Simulation summary

With r2SCAN+rVV10, we obtain for the (001) surface plane of Sc₃AsTe₃ (P2₁/m) an electron work function of 5.05 eV.
With LDA, we obtain for the (21-31) surface of Y3Pd2 (R-3) an electron work function of 3.59 eV.
Calculations on the (100) surface of LaNi5Ge2 (Immm) (no spin) with r²SCAN yield an electron work function of 3.98 eV.
Calculations on the (101̄4) surface plane of Ga₃Se (R3̄m) with r2SCAN+rVV10 yield an electron work function of 4.28 eV.
Calculations on the (201) surface plane of TiRhSi (Pnma) with r²SCAN yield an electron work function of 4.25 eV.
Calculations on the (103) surface of Nd5AsSe4 (Immm) with r²SCAN yield an electron work function of 2.62 eV.
Calculations on the (110) surface plane of half-Heusler MgNiSb (spin polarization neglected) with r²SCAN yield an electron work function of 4.26 eV.
With r²SCAN, we obtain for the (301) surface of YPt2Zn4 (P42/mnm) an electron work function of 3.90 eV.
With r²SCAN, we obtain for the (310) surface of Nb5SiB2 (I4/mcm) an electron work function of 4.19 eV.
Calculations on the (110) surface plane of LaYAl₄ (F4̄3m) with r²SCAN yield an electron work function of 3.79 eV.
Calculations on the (110) surface of Ni7Al (Fm-3m) with r²SCAN yield an electron work function of 4.46 eV.
With r²SCAN, we obtain for the (011̄2) surface plane of BiSc₃Te₂ (R3̄m) an electron work function of 3.81 eV.
Calculations on the (111) surface plane of Nd₂Co₂In (Cmmm) with r²SCAN yield an electron work function of 3.56 eV.
With r²SCAN, we obtain for the (013) surface plane of Pd₂Al (Pnma) an electron work function of 4.76 eV.
Calculations on the (331) surface plane of HfIr₂Zn (Fm3̄m) with r²SCAN yield an electron work function of 4.47 eV.
Calculations on the (211) surface of ErNi4P2 (P42/mnm) (no spin) with r²SCAN yield an electron work function of 4.26 eV.